glassy antimony-selenium (39 at.% Sb and 61 at.% Se) was studied in r2SCAN+rVV10 (remark: a learned potential made the glass), where its harmonic heat capacity (500 K) equals 0.257 J/(g K) and its harmonic heat capacity (600 K) equals 0.258 J/(g K). Within r2SCAN+rVV10, glassy Hf17.6Mg15.3Zr6.3O56.6N4.3 (remark: a learned potential made the glass) is found to have a harmonic heat capacity (100 K) of 0.144 J/(g K), a harmonic heat capacity (150 K) of 0.225 J/(g K), a harmonic heat capacity (200 K) of 0.290 J/(g K), a harmonic heat capacity (250 K) of 0.338 J/(g K), a harmonic heat capacity (300 K) of 0.373 J/(g K) and a harmonic heat capacity (400 K) of 0.417 J/(g K). glassy Si36.2Ca5.4O19.9N38.6 was studied in r2SCAN+rVV10 (remark: a learned potential made the glass), where its harmonic heat capacity (500 K) equals 0.938 J/(g K) and its harmonic heat capacity (600 K) equals 1.00 J/(g K). Within r2SCAN+rVV10, glassy Al-Zr-Nb-O (cation ratio Al:Zr:Nb = 67:27:6) (remark: a learned potential made the glass) is found to have a harmonic heat capacity (100 K) of 0.194 J/(g K), a harmonic heat capacity (150 K) of 0.329 J/(g K), a harmonic heat capacity (200 K) of 0.445 J/(g K), a harmonic heat capacity (250 K) of 0.538 J/(g K), a harmonic heat capacity (300 K) of 0.609 J/(g K) and a harmonic heat capacity (400 K) of 0.705 J/(g K).